| Formula | System | Method | Remark | Gibbs energy change at 25 °C on going from the structure at the foot of the ωB97M-V barrier to the one at its top [kJ mol⁻¹] |
|---|---|---|---|---|
| the aqueous cleavage of the Si-H bond of Si(OSiH3)(SiH3)2-H (a cluster model of silicon's native oxide) by F⁻ | 3 further explicit waters, etchant at 1 mol/L, associative path | B3LYP-D4/C-PCM | this method missed its lab check | 103.7 |
| Si–O bond cleavage by aqueous OH⁻ in the low-k organosilicate cluster model Si(CH3)(OH)2-OSi(OH)3 | 3 further explicit waters, etchant at 1 mol/L, associative path | B3LYP-D4/C-PCM | this method missed its lab check | 79.9 |
| attack by water, facilitated by aqueous H2PO4⁻, that cleaves the Si–N linkage of a Si(NH2)3-N(SiH3)2 cluster representing silicon nitride | 3 further explicit waters, etchant at 1 mol/L, associative path | B3LYP-D4/C-PCM | this method missed its lab check; probably overstates the barrier, as another protonated group would leave first; a lower path may exist; ωB97M-V's Si-N barriers are far below those from measured etch rates | 102.0 |
| cleavage by aqueous NH3 of the Ti–N bond in a Ti(OH)3-NHTi(OH)3 cluster modeling the oxidized surface of titanium nitride | 3 further explicit waters, etchant at 1 mol/L, a path on which the metal first binds the new group | B3LYP-D4/C-PCM | this method missed its lab check; the metal has fewer neighbors than in many solids, so may react far more easily than its film; the metal may hold too few waters; ωB97M-V's barriers on metals are below measured ones; forms with a further bridge, which can be much lower, were left out | 47.5 |
| Si–Cl bond cleavage in Si(OH)3-Cl by H2O in aqueous solution | 3 further explicit waters, in pure water, associative path | B3LYP-D4/C-PCM | this method missed its lab check | 44.4 |
| the aqueous cleavage of the Si-Ge bond of SiH3-GeH3 (a cluster model of SiGe) by water | 3 further explicit waters, in pure water, direct path with no adduct | B3LYP-D4/C-PCM | this method missed its lab check; ωB97M-V's barriers for Ge and SiGe are far above those from measured etch rates | 117.5 |
| Zn-O cleavage step in wet etching of In, Ga, Zn or Sn oxide (e.g. IGZO or ITO) with aqueous H3PO4 (cluster model Zn(OH)(H2O)2-OIn(OH)2(H2O)) | 3 further explicit waters, etchant at 1 mol/L, a path on which the metal first binds the new group | B3LYP-D4/C-PCM | this method missed its lab check; the metal has fewer neighbors than in many solids, so may react far more easily than its film; the metal may hold too few waters; ωB97M-V's barriers on metals are below measured ones; forms with a further bridge, which can be much lower, were left out | 23.7 |
| low-k OSG hydrolysis in water with H3PO4 assisting (cluster Si(CH3)(OH)2-OSiH3, Si-O bond broken) | 3 further explicit waters, etchant at 1 mol/L, associative path | B3LYP-D4/C-PCM | this method missed its lab check | 96.8 |
| low-k OSG hydrolysis in water with HF assisting (cluster Si(CH3)3-OSiH3, Si-O bond broken) | 3 further explicit waters, etchant at 1 mol/L, direct path with no adduct | B3LYP-D4/C-PCM | this method missed its lab check | 114.8 |
| Si(CH3)3-OSi(CH3)3(aq) hydrolysis via Si–O scission | 3 further explicit waters, in pure water, direct path with no adduct | B3LYP-D4/C-PCM | this method missed its lab check | 174.5 |
| Ga–O bond cleavage in Ga(OH)2(H2O)-OGa(OH)2(H2O) (Ga2O3 cluster model) by acetic acid in aqueous solution | 3 further explicit waters, etchant at 1 mol/L, a path on which the metal first binds the new group | B3LYP-D4/C-PCM | this method missed its lab check; the metal has fewer neighbors than in many solids, so may react far more easily than its film; the metal may hold too few waters; ωB97M-V's barriers on metals are below measured ones; forms with a further bridge, which can be much lower, were left out | 38.0 |
| breaking of the Si–O bond by an aqueous HF2⁻ ion in a Si(NH2)(OH)2-OSiH3 cluster representing silicon oxynitride | 3 further explicit waters, etchant at 1 mol/L, associative path | B3LYP-D4/C-PCM | this method missed its lab check; probably overstates the barrier, as another protonated group would leave first | 71.3 |
| the aqueous cleavage of the Si-O bond of Si(CH=CH2)(OH)2-OSiH3 (a cluster model of a low-k film or a silane's monolayer) by water (helped by H3PO4) | 3 further explicit waters, etchant at 1 mol/L, associative path | B3LYP-D4/C-PCM | this method missed its lab check | 91.0 |
| aqueous cleavage of the Si-C bond of Si(OH)3-CH2Cl (a cluster model of a low-k film, as made or after a plasma) by HF2⁻ | 3 further explicit waters, etchant at 1 mol/L, associative path | B3LYP-D4/C-PCM | this method missed its lab check | 146.8 |
| aqueous cleavage of the Si-O bond of Si(CH=CH2)(OH)2-OSiH3 (a cluster model of a low-k film or a silane's monolayer) by HF2⁻ | 3 further explicit waters, etchant at 1 mol/L, associative path | B3LYP-D4/C-PCM | this method missed its lab check | 63.9 |
| HF attack on a Si(CH2SiH3)(OH)2-NHSiH3 cluster representing SiCN with Si–N bond rupture in aqueous medium | 3 further explicit waters, etchant at 1 mol/L, associative path | B3LYP-D4/C-PCM | this method missed its lab check; ωB97M-V's Si-N barriers are far below those from measured etch rates | 52.4 |